Computed values

Within G0W0@ωB97X-D3(BJ)//ωB97X-D3(BJ), gaseous SiCl2(NEt2) (name: dichloro(diethylamido)silicon) (remark: not checked against measurements) is found to have a binding energy of occupied level 25 counted down from the HOMO, degenerate levels counted once of 24.9 eV, a binding energy of occupied level 26 counted down from the HOMO, degenerate levels counted once of 25.5 eV and a binding energy of occupied level 27 counted down from the HOMO, degenerate levels counted once of 28.3 eV.
Within TASK on r²SCAN geometries, Zn-doped InAlP2 (P-4m2, 1.4×10²¹ cm⁻³, 12.5% of Al sites substituted) (periodically doped ordered alloy, neutral impurities, r2SCAN cell parameters from before doping, excluding SOC) (remark: not checked against measurements) is found to have a no. of itinerant holes per dopant atom of 1.
The ligand transfer F* + Si(CH3)4 → CH3* + SiF(CH3)3, which hands CH3 to the added Ga atom (originally bonded to 6 F) on GaF3(01-12) with one added GaF3 unit (2.01 nm² cell) was studied in r²SCAN+rVV10 (remark: not checked against measurements), where its reactant adsorption energy before reaction (negative means binding) equals -1.07 eV and its ΔE (separated reactants → separated products, most stable surface structure found) equals -1.14 eV.
C replacing O near the interface of an amorphous HfO2 layer on amorphous InGa3Zn2O8 (d_int = 6.8 Å (in a-InGa3Zn2O8, from interface #2)) was studied in TASK (remark: one site in one model; shallow levels aren't counted; the defect moves or rebonds away from this site; includes a wider rearrangement of the stack), where its lowest-formation-energy charge state with the Fermi level at the valence band edge of amorphous InGa3Zn2O8 equals 6 e and its stable charge state at the CBM of amorphous InGa3Zn2O8 equals -2 e.
Within r2SCAN, an O atom (bonded to 1 In and 2 Ga; 3.71 Å from the defect) at interstitial H (charge +1; as a hydroxyl; nearest metals Ga at 2.4 Å, In at 2.8 Å, Ga at 2.8 Å, In at 3.0 Å and Ga at 3.1 Å) in amorphous In-Ga oxide (In:Ga = 1:2) (remark: such values missed their lab check; a learned potential made the glass) is found to have a C_Q(¹⁷O) of 5.62 MHz and an EFG asymmetry parameter η of 0.66.
Within LC-ωPBE-D3(BJ)/SMD//B3LYP-D4, the breaking of the boron–oxygen bond of B(OH)F–OSi(OH)3, a molecular model of borosilicate glass, by H3PO4 together with the H3O⁺ ion in water (with 3 extra water molecules treated explicitly, 1 mol L⁻¹ preassembled etchant, via an associative pathway) (remark: this method missed its lab check) is found to have a free energy of the pre-reaction complex with respect to the isolated reactants at 25 °C of 23.3 kJ/mol, a G_rel of the 1st TS (forming B–O bond, 25 °C, zero at separated reactants) of 43.1 kJ/mol, a Gibbs energy of the addition intermediate at 25 °C measured from the isolated reactants of 17.0 kJ/mol, a Gibbs free energy of TS2 (B–O bond cleavage with H transfer) relative to the separated reactants at 25 °C of 54.7 kJ/mol and a ΔG of the product complex vs. separated reactants (25 °C) of 32.3 kJ/mol.
K on Ga's site in beta-Ga2O3 (C2/m) (on the Ga site with 6 O neighbours at a mean 2.00 Å, net spin 1 μB at charge +1 and 0 μB at charge 0) was studied in HSE06 (remark: the same atoms are lower as another defect; the carrier changes its orbital on the way; such barriers missed their lab check, and real ones can be far lower), where its E_b,n (classical, CC diagram, q = +1 before capture) equals 0.59 eV and its Marcus activation energy for electron capture by the defect in charge state +1 equals 0.81 eV.
Within r²SCAN ΔSCF, a random atom in amorphous oxide with a metal composition of In:Ga:Zn = 1:1:2 (defect-free) (remark: not checked against measurements; a learned potential made the glass) is found to have a mean shift in In 3d core-electron binding energy (ΔCEBE) across 16 sites, measured from the indium average in the defect-free film of -0.12 eV, an In 3d binding energy minus its mean over In atoms in the defect-free film, lowest of 16 sites of -0.61 eV, a shift in In 3d core-electron binding energy (ΔCEBE) from the In average of the film without defects, maximum of 16 sites of 0.26 eV, a 1σ width of the In 3d core-level shift (CLS) distribution for 16 sites of 0.24 eV, a site-averaged In 3d CLS in 5-fold oxygen coordination (5 sites, site BE minus mean In BE in the defect-free film) of 0.05 eV and a site-averaged In 3d CLS in 6-fold oxygen coordination (11 sites, site BE minus mean In BE in the defect-free film) of -0.20 eV.
Tc on Si's site in diamond cubic Si (Fd-3m) (net spin 1 μB at charge 0 and 0 μB at charge -1) was studied in DD-r²SCAN (remark: such values missed their lab check), where its E(q = 0, R_eq of q = -1) − E(q = 0, R_eq of q = 0) equals 0.06 eV, its Huang–Rhys factor S for relaxation in charge state 0 from the geometry of charge state -1 equals 1.8, its effective mode energy in charge state 0, one-dimensional 0/-1 configuration coordinate equals 36 meV, its E(q = -1, R_eq of q = 0) − E(q = -1, R_eq of q = -1) equals 0.07 eV, its Huang–Rhys factor S for relaxation in charge state -1 from the geometry of charge state 0 equals 1.7 and its effective mode energy in charge state -1, one-dimensional 0/-1 configuration coordinate equals 38 meV.
Interstitial Ir in Ta (P42/mnm) was studied in r2SCAN, where its Bader charge on Ir equals -2.10 e, its atomic magnetic moment of iridium equals 0 Bohr magnetons, its trace of the relaxation volume tensor equals 20.1 Å^3 and its minimum Ir-Ta distance equals 2.35 angstrom.
Within LAK on r²SCAN geometries, an O atom (of a hydroxyl; neighbours Ga at 1.88 Å (which has 4 O), Zn at 2.03 Å (4 O); H at 0.985 Å; 0.99 Å from the defect) at interstitial H (charge -1; as a hydroxyl; nearest metals Zn at 2.2 Å, Zn at 2.4 Å, Ga at 2.4 Å, Zn at 2.7 Å and Zn at 2.8 Å) in amorphous oxide with a metal composition of In:Ga:Zn = 1:3:6 (remark: such values missed their lab check; a learned potential made the glass; metals trap two of the electrons, and in HSE06 such forms are almost never as stable as charge +1; includes a lasting rearrangement of the glass) is found to have a C_Q(¹⁷O) of -5.85 MHz and an EFG asymmetry parameter η of 0.48.
The etch step (*O)2Si(OH)2 + HF(g) + H2O(g) → (*O)SiF(OH)2 + *OH + H2O(g) (HF breaking the Si-O back bond, with H2O as the proton's relay) on amorphous SiO2 with an OH coverage of 4.1 nm⁻² (one Si at the site coordinated before the step to O at 1.60, 1.63, 1.64 and 1.64 Å, 1.45 nm² simulation cell) was studied in ωB97M-V//r²SCAN+rVV10 (remark: not checked against measurements; a better way to the gas may need less; one patch of a glass that a learned potential made; one site of one small amorphous model; the surface is metastable, as it has a lower form), where its desorption energy of the volatile product equals 0.61 eV.
A pair made of Al substituting for Si and Al substituting for Si in sinoite (disilicon dinitride oxide) (global-minimum configuration found for each charge state) was studied in HSE06 (remark: the supercell may bias an open shell's anisotropy; not checked against measurements), where its ΔE_f (q = +1, E_F = E_VBM) at a hydrostatic volume change ΔV/V_0 = -1.5% equals 136 meV, its strain-induced shift in formation energy under -2% in-plane biaxial strain on (001), q = +1, E_F = E_VBM equals 148 meV and its strain-induced shift in formation energy for charge state q = +1 with E_F at the valence band maximum, uniaxial stress along [100], ε = -1% equals 61 meV.
Within r²SCAN ΔSCF, an O atom (neighbours Zn at 1.93 Å (which has 3 O), In at 2.03 Å (5 O), In at 2.11 Å (5 O); 3.52 Å from the defect) at an O vacancy holding one H (charge +1; as H on metal; the missing O was bonded to 3 In and 1 Zn; nearest metals In at 2.2 Å, In at 2.3 Å, Zn at 2.7 Å, In at 2.7 Å and Zn at 3.6 Å) in amorphous oxide with a metal composition of In:Ga:Zn = 10:1:1 (remark: not checked against measurements; a learned potential made the glass; without the cell's charged background, about 0.2 eV higher per unit of positive charge) is found to have a core-electron binding energy shift ΔCEBE of O 1s from the O mean in the defect-free film of 0.28 eV.
Within r2SCAN, Ag substituting for Si in zinc-blende SiGe (F-43m, No. 216) (ordered compound, not a random alloy, M_tot(q = +1) = 2 μB, M_tot(q = 0) = 1 μB) (remark: the spin is unsure) is found to have a mass-weighted lattice relaxation ΔQ between the +1 and 0 charge states of 2.30 amu^½ Å and a largest atom displacement on changing charge state, +1/0 of 0.11 angstrom.
Within HSE06, Sc on Al's site next to a vacancy of N in wurtzite AlN (P63mc) (charge +2, spin 1/2, about Cs symmetry, nucleus: Al with 4 N at 1.86 to 1.91 Å, 6.17 Å from the atom with the most spin, mean of 2 alike) (remark: the isotropic part lacks core polarization) is found to have an aluminum-27 A-tensor principal value closest to zero of 5.12 MHz, a principal ²⁷Al hyperfine coupling of second-largest magnitude of 5.18 MHz and a largest-magnitude principal component of A(²⁷Al) of 6.90 MHz.
A Zn atom (bonded to 4 O; 1.78 Å from the defect) at an O vacancy with one H 4.0 Å away (charge +1; as H on metal; the missing O was bonded to 1 In and 2 Zn; the metals nearest to the vacant site are Zn at 1.8 Å, In at 2.2 Å, Zn at 2.3 Å, In at 2.8 Å and Ga at 3.1 Å) in a-InGaZnO4 obtained at a quenching rate of 270 K ps⁻¹ was studied in r2SCAN (remark: such values missed their lab check; a learned potential made the glass; includes a lasting rearrangement of the glass), where its C_Q(⁶⁷Zn) equals -19.9 MHz and its EFG asymmetry parameter η equals 0.48.
Au on Mo's site in 2H-MoSe2 (P63/mmc) was studied in r²SCAN+rVV10 (remark: this charge state isn't settled), where its Bader charge on Au for defect charge state q = -2 equals 0.05 e.
A pair made of Ga substituting for Al and Y substituting for Al in alpha-aluminium oxide (R-3c, No. 167) (charge +1, spin 1/2, about C1 symmetry, nucleus: O with 3 Al at 1.87 to 2.00 Å, with the most spin) was studied in PBEsol on HSE06 geometries, where its ¹⁷O A_iso equals -21.7 MHz, its anisotropic ¹⁷O hyperfine coupling constant b (A∥ = a + 2b) equals -77.0 MHz, its ¹⁷O NQCC equals -7.28 MHz and its spin-up minus spin-down electron count in the atom's Voronoi cell equals 0.487 electrons.
Within PBEsol ΔSCF on r²SCAN geometries, Sc on Mg's site next to a vacancy of Mg in MgO (Fm-3m) (charge -1, atom: O with 4 Mg at 2.00 to 2.11 Å and 1 Sc at 2.03 Å, 2.0 Å from the defect) (remark: such values missed their lab check) is found to have an O 1s core-level binding energy shift from the defect-free crystal of -0.64 eV.
Within optB88-vdW//rev-vdW-DF2, the CH3CH(CH3)NCHCNCH(CH3)CH3 adsorbate on the Co/Si-terminated CoSi(100) slab with a pre-existing Si adlayer of 12.8 atoms nm⁻² (periodic surface cell of 1.56 square nanometres) (remark: the same calculation in rev-vdW-DF2 missed its lab check on clean surfaces) is found to have a formation energy relative to CH4(g), NH3(g) and H2(g) of 5.66 eV and an adsorption energy difference from the bare surface (positive if weaker) of 0.23 eV.
A Zn atom (neighbours O at 1.93, 1.94, 1.97 and 2.03 Å; nearest metal Ga at 2.83 Å; 3.93 Å from the defect) at interstitial H (charge +1; as a hydroxyl; nearest metals Ga at 2.4 Å, In at 2.5 Å, In at 2.5 Å, Zn at 2.7 Å and Ga at 2.9 Å) in amorphous In-Ga-Zn oxide (In:Ga:Zn = 1:3:2) was studied in r²SCAN ΔSCF (remark: not checked against measurements; a learned potential made the glass; without the cell's charged background, about 0.2 eV higher per unit of positive charge), where its core-electron binding energy shift ΔCEBE of Zn 2p from the Zn mean in the defect-free film equals 0.04 eV.
Vacancy-mediated Sn diffusion in RuTi (Pm-3m, No. 221) (substituting for Ru, as a complex with a vacant Ru site) was studied in RPBE on r²SCAN geometries (remark: not checked against measurements; a structure wasn't relaxed in its final electronic state; an upper bound; activation energies built on it missed their lab check), where its migration energy for three-dimensional diffusion equals 3.87 eV and its peak energy of the highest impurity–vacancy exchange step, measured from the most strongly bound impurity–vacancy pair equals 1.27 eV.
Within r²SCAN+rVV10 + harmonic transition-state theory on rescaled rev-vdW-DF2 geometries and vibrations, F ingress at the Si-terminated (112) face of MoSi2 (tetragonal) (initial state: most stable surface site, final state: most stable subsurface site down to 2.15 Å, moving atom: the most weakly adsorbed of 4 F per cell (4.8 nm⁻²), others remain adsorbed) (remark: not checked against measurements; the highest saddle may be that of a move along the surface; the saddle leads to a state with a displaced host atom) is found to have a log10 of the rate coefficient in 1/s at 200 °C of -41.2, a log10 of the rate coefficient in 1/s at 300 °C of -31.8 and a log10 of the rate coefficient in 1/s at 400 °C of -25.2.
Within HSE06 on r²SCAN geometries, an O atom (bonded to 3 In and 1 Ga; 3.93 Å from the defect) at interstitial H (charge -1; as a hydroxyl; nearest metals Zn at 2.6 Å, Zn at 2.7 Å, In at 2.7 Å, Ga at 3.0 Å and Zn at 3.2 Å) in amorphous oxide with a metal composition of In:Ga:Zn = 2:1:2 (remark: such values missed their lab check; a learned potential made the glass; it may ionize in a larger cell; metals trap two of the electrons, and in HSE06 such forms are almost never as stable as charge +1; includes a lasting rearrangement of the glass) is found to have a C_Q(¹⁷O) of 3.48 MHz.
intergranular diffusion of manganese along the Σ3(112)[1-10] symmetrical tilt boundary of bcc molybdenum was studied in PBEsol (remark: the same calculation in r2SCAN missed its lab check), where its activation energy for diffusion along [1-10] (including any defect formation energy) equals 3.88 eV, its activation energy for diffusion along [11-1] (including any defect formation energy) equals 3.98 eV, its activation energy in the easiest direction minus the bulk value equals -0.14 eV and its E_a,gb(min) − E_a,bulk + ΔE_seg equals -0.28 eV.
Within LAK on r²SCAN geometries, an H atom (neighbours In at 1.81 Å (which has 5 O), In at 2.02 Å (5 O); nearest O at 2.37 and 2.48 Å) at interstitial H (charge -1; as H on metal; nearest metals In at 1.8 Å, In at 2.0 Å, In at 2.9 Å, In at 3.1 Å and In at 3.1 Å) in amorphous In2O3 (a-In2O3) (remark: such values missed their lab check, which had only other elements; a learned potential made the glass; usually not the lowest form at this charge; includes a lasting rearrangement of the glass) is found to have a C_Q(²H) of 0.042 MHz and an EFG asymmetry parameter η of 0.57.
An O atom (bonded to 3 In and 1 Ga; 3.99 Å from the defect) at an O vacancy (charge +2; the missing O was bonded to 2 In and 2 Ga; nearest metals Ga at 2.3 Å, Ga at 2.3 Å, In at 2.4 Å, In at 2.4 Å and In at 3.6 Å) in amorphous indium gallium oxide with an atomic In:Ga ratio of 2:1 was studied in LAK on r²SCAN geometries (remark: such values missed their lab check; a learned potential made the glass), where its C_Q(¹⁷O) equals -2.58 MHz.
Within r²SCAN ΔSCF, an In atom (neighbours O at 2.12, 2.13, 2.16 and 2.27 Å; H at 1.77 Å; nearest metal Ga at 3.17 Å; 1.77 Å from the defect) at an O vacancy holding two H (charge 0; as two H on metals; the missing O was bonded to 1 In, 1 Ga and 1 Zn; nearest metals Ga at 1.7 Å, Zn at 2.1 Å, In at 2.3 Å, Ga at 3.3 Å and Ga at 3.7 Å) in amorphous In-Ga-Zn oxide (In:Ga:Zn = 1:4:1) (remark: not checked against measurements; a learned potential made the glass) is found to have a core-electron binding energy shift ΔCEBE of In 3d from the In mean in the defect-free film of 0.03 eV.
Within PBE0-D3(BJ)/SMD//B3LYP-D4, the aqueous reaction of the OH⁻ ion with SnF3-NHSn(OH)3 (a model cluster for the oxidised surface of tin nitride) that breaks the Sn–N bond (3 additional explicit water molecules, 1 M etchant, hydrolysis) (remark: this method missed its lab check; the change with temperature is unreliable; rough, as its top isn't a saddle; the metal has fewer neighbors than in many solids, so may react far more easily than its film; the metal may hold too few waters; ωB97M-V's barriers on metals are below measured ones; forms with a further bridge, which can be much lower, were left out) is found to have a log10 of the Eyring rate constant per bond (s⁻¹) at 80 °C and 1 M etchant of -0.1.
the gas-phase reaction CF2C(OH)CHC(CF3)OH → CF2CCHC(CF3)O + H2O was studied in r²SCAN-D4//PBE0-D3(BJ) (remark: the same calculation in ωB97M-V missed its lab check on main-group barriers), where its activation enthalpy at 298 K (one step) equals 165.0 kJ/mol.
Within PBEsol, an additional atom of cobalt in nickel disilicide (Fm-3m, No. 225) (on a Ni site, having kicked out the Ni atom) (remark: not checked against measurements; a lower pair with a displaced host atom isn't counted; the real crystal may never be dilute in its defects) is found to have an E_f − E_f,min for Co sites, Ni-rich limit bounded by zero native defect formation energy of 1.59 eV, an E_f − E_f,min for Co sites, Si-rich limit bounded by zero native defect formation energy of 3.01 eV and a formation energy above that of the most favorable Co site, for chemical potentials at the middle of their allowed range of 2.30 eV.